Computed values

Calculations on amorphous Al73Si17Hf10 oxide with r2SCAN with HSE06's shift (remark: a learned potential made the glass) yield a calculated Tauc band gap of 6.07 eV and an optical constant n at 633 nm of 1.692.